InP (space group F-43m), ordered alloy with Mg on 1 of 8 In sites, neutral In7MgP8 cell of symmetry F-43m, in shear on (111) along [11-2], other stresses relaxed; DFT-r2SCAN; relative volume change at 1.4% shear strain: 0.0 %; relative volume change at 3.5% shear strain: 0.0 %; relative volume change at 7% shear strain: -0.2 %; relative volume change at 10.5% shear strain: -0.4 %; relative volume change at 14% shear strain: -0.7 %; relative volume change at 17.5% shear strain: -1.1 %
HfN (space group No. 225), tensile axis ∥ [110], all other σ_ij = 0; DFT-r2SCAN (remark: past the first instability in r2SCAN); volumetric strain at a tensile strain of 35%: 19.9 %; volumetric strain at a tensile strain of 37.5%: 22.0 %; volumetric strain at a tensile strain of 40%: 24.1 %; volumetric strain at a tensile strain of 42.5%: 26.4 %; volumetric strain at a tensile strain of 45%: 28.6 %
CuI (space group No. 216), (111)[-1-12] shear loading, all other σ_ij = 0; DFT-r2SCAN; relative volume change at 21% shear strain: -0.5 %; relative volume change at 24.5% shear strain: -0.5 %; relative volume change at 28% shear strain: -0.3 %; relative volume change at 29.8% shear strain: 0.0 %; relative volume change at 31.5% shear strain: 0.7 %
CuAl2 (space group No. 140), C16-type, sheared along [11-1] on the (011) plane, remaining stresses relaxed to zero; DFT-r2SCAN; relative volume change at 14% shear strain: 1.2 %; relative volume change at 17.5% shear strain: 1.8 %; relative volume change at 21% shear strain: 2.6 %; relative volume change at 22.6% shear strain: 3.0 %; relative volume change at 24.5% shear strain: 3.4 %; relative volume change at 28% shear strain: 4.5 %
SiO2 (space group P41212), α-cristobalite structure, in shear on (001) along [010], other stresses relaxed; DFT-r2SCAN (remark: past the peak, where the crystal may have given way); relative volume change at 7% shear strain: 3.9 %
BP (space group No. 216), tensile axis ∥ [110], all other σ_ij = 0; DFT-r2SCAN (remark: past the first instability in r2SCAN); volumetric strain at a tensile strain of 22.5%: 15.6 %; volumetric strain at a tensile strain of 25%: 16.8 %; volumetric strain at a tensile strain of 27.5%: 18.0 %; volumetric strain at a tensile strain of 30%: 18.9 %; volumetric strain at a tensile strain of 32.5%: 19.8 %
GaP (space group No. 216), (111)[-1-12] shear loading, all other σ_ij = 0; DFT-r2SCAN; relative volume change at 35% shear strain: 0.4 %
ZrSi2 (space group No. 63), C49 structure, axes c < a < b, in tension along [100], other stresses relaxed; DFT-r2SCAN (remark: past the first instability in r2SCAN); volumetric strain at a tensile strain of 25%: 8.8 %
Ge (space group No. 227), ordered alloy with Al substituting for 1 of 16 Ge atoms, charge-neutral Ge15Al cell with F-43m symmetry, sheared on the (111) plane in the [11-2] direction, remaining stresses relaxed to zero; DFT-r2SCAN; relative volume change at 21% shear strain: -0.7 %; relative volume change at 24.5% shear strain: -1.1 %; relative volume change at 28% shear strain: -1.6 %; relative volume change at 31.5% shear strain: -2.2 %; relative volume change at 35% shear strain: -2.9 %
NiAl3 (space group No. 62), Fe3C-type structure (c < a < b), uniaxial tension along [010]; DFT-r2SCAN (remark: past the first instability in r2SCAN); volumetric strain at a tensile strain of 12.5%: 4.6 %; volumetric strain at a tensile strain of 13.5%: 4.6 %; volumetric strain at a tensile strain of 15%: 4.3 %; volumetric strain at a tensile strain of 17.5%: 2.2 %
Ru (space group No. 225), (110) biaxial tension, equal in-plane strains, zero out-of-plane normal stress; DFT-r2SCAN (remark: past the first instability in r2SCAN); dilatation (V − V_0)/V_0 at ε_biaxial = 4%: 6.0 %; dilatation (V − V_0)/V_0 at ε_biaxial = 6%: 9.1 %; dilatation (V − V_0)/V_0 at ε_biaxial = 8%: 12.3 %; dilatation (V − V_0)/V_0 at ε_biaxial = 10%: 15.5 %; dilatation (V − V_0)/V_0 at ε_biaxial = 12%: 18.5 %; dilatation (V − V_0)/V_0 at ε_biaxial = 14%: 21.5 %
NbN (space group No. 225), uniaxial tension along [100] superimposed on a constant hydrostatic pressure of 4 GPa, other stress components relaxed, stress and strain relative to the hydrostatic state; DFT-r2SCAN (remark: in r2SCAN the structure is unstable, or nearly so, even before it's strained); volumetric strain at a tensile strain of 1%: 0.7 %; volumetric strain at a tensile strain of 2.5%: 1.7 %; volumetric strain at a tensile strain of 5%: 3.2 %; volumetric strain at a tensile strain of 7.5%: 4.8 %; volumetric strain at a tensile strain of 10%: 6.4 %; volumetric strain at a tensile strain of 12.5%: 7.9 %
W (space group Im-3m), ordered alloy with Sb on 1 of 16 W sites, neutral W15Sb cell of symmetry Pm-3m, in tension along [100], other stresses relaxed; DFT-r2SCAN; volumetric strain at a tensile strain of 1%: 0.4 %; volumetric strain at a tensile strain of 2.5%: 0.9 %; volumetric strain at a tensile strain of 5%: 1.8 %; volumetric strain at a tensile strain of 7.5%: 2.7 %; volumetric strain at a tensile strain of 10%: 3.3 %; volumetric strain at a tensile strain of 12.5%: 3.9 %
InAs (space group No. 216), (001)[110] shear loading, all other σ_ij = 0; DFT-r2SCAN; relative volume change at 1.4% shear strain: 0.0 %; relative volume change at 3.5% shear strain: 0.0 %; relative volume change at 7% shear strain: 0.0 %; relative volume change at 10.5% shear strain: -0.1 %; relative volume change at 14% shear strain: -0.1 %; relative volume change at 17.5% shear strain: -0.2 %
CaO (space group Fm-3m), in shear on (111) along [11-2], other stresses relaxed; DFT-r2SCAN (remark: past the first instability in r2SCAN); relative volume change at 42% shear strain: 17.6 %; relative volume change at 45.5% shear strain: 20.7 %; relative volume change at 49% shear strain: 23.9 %; relative volume change at 52.5% shear strain: 27.3 %
CoAl (space group No. 221), (110)[001] shear loading, all other σ_ij = 0; DFT-r2SCAN (remark: run without spin, though a magnetic state lies lower at the highest stress); relative volume change at 21% shear strain: 3.1 %; relative volume change at 24.5% shear strain: 4.1 %; relative volume change at 28% shear strain: 5.1 %; relative volume change at 31.5% shear strain: 6.2 %; relative volume change at 35% shear strain: 7.2 %